DFT results

compound & system & theory & remark & result \\
\hline
CH3 adsorbed on Al/Rh-terminated RhAl(110) precovered with 5.9 Al(CH3) per nm² & 1.01 nm² cell & rev-vdW-DF2 & the layer rearranges into a higher form than its reference, and a lower one may exist & shortest bond from adsorbate C to surface Rh 2.18 Å; C-H bond length within the adsorbate 1.10 Å \\
V/N co-substituted rutile TiO$_2$ (1 Ti-site V and 1 O-site N per 16 f.u.) & energetically most favorable arrangement found, stress-free monoclinic cell (Cm) & DD-PBE0 on r2SCAN+rVV10 geometries & not checked against measurements & theoretical band gap 2.77 eV \\
zinc blende SiGe & Fe substituting for Si, quasi-T$_d$ defect in the ordered alloy, charge q = -1, spin state S = 5/2 & PBEsol on HSE06 geometries & the ground state is unsure & net spin on all the Fe atoms 3.48 electrons; net spin on all the Ge atoms 0.86 electrons; net spin on all the Si atoms 0.66 electrons \\
reaction Si2H6* → SiH3SiH2* + H* on Si-terminated IrSi(011) (axes b < a < c) precovered with 4.4 PF3 per nm² & supercell area of 1.57 nm² & rev-vdW-DF2 & not checked against measurements; the surface itself rearranges; a bond is so stretched that an adsorbate may be little more than its pieces & reaction energy (each species adsorbed separately) -0.59 eV \\
hydroxylated α-cristobalite SiO$_2$(101) (single silanols, 4.9 OH/nm²) & band of the Si-O stretch of O bonded to Ge and Si (mixed with the Ge-O stretch of O bonded to Ge and Si; one mode per cell) at the reacting site after the step Ge-O-H* + Hf(NMe2)4 → Ge-O-Hf(NMe2)3* + HNMe2 (earlier: GeCl4 binds at O-H and loses Cl as HCl, then H2O replaces the grafted group's Cl with OH, releasing HCl (three times)), 1.6 nm² surface cell & r2SCAN+rVV10 & the product may have lower forms & mean length of the stretching bonds 1.603 Å; Cartesian force constant between the bond's two atoms (along the bond) 28.2 eV/Å²; share of the named motion in the band 47 % \\
formation of 2 OH* from H$_2$O$_2$* on Mo(110) at a precoverage of 12.5 CO nm⁻² & supercell area of 1.12 nm² & harmonic transition-state theory on optB88-vdW//rev-vdW-DF2 & the same calculation in rev-vdW-DF2 missed its lab check on clean surfaces' barriers; any barrier to entering the layer is left out; no saddle was found on the path & log10 of the reaction probability per collision from the gas (300 °C, if the layer doesn't block it) -0.9 \\
monoclinic Ga$_2$O$_3$ & pair made of Hf substituting for Ga and an O monovacancy, Ga site with 6 O neighbours at a mean 2.00 Å and O site with 3 Ga neighbours at a mean 1.87 Å, magnetic moment 1 μ_B at q = +2 and 0 μ_B at q = +1, metastable configuration at q = +2 & r²SCAN & one charge is never the lowest (negative U); the pair isn't bound at some charges; the host also self-traps holes; from an extrapolated curve; such barriers missed their lab check, and real ones can be far lower & classical capture barrier from the configuration-coordinate curves (hole capture at charge +1) 0.05 eV; Marcus capture barrier (hole capture at charge +1) 0.06 eV \\
gallium nitride GaN & pair made of B substituting for Ga and O substituting for N, charge +1, Cs symmetry, local vibrational mode: the highest of 10 & HSE06 at r2SCAN's lattice & - & harmonic wavenumber 951 cm-1 \\